r2SCAN run on Ti2N in P42/mnm, Ir on Ti's site finished: μ(Ir) = 0 Bohr magnetons, trace of the relaxation volume tensor = -1.5 Å³, nearest Ir–N separation = 2.03 Å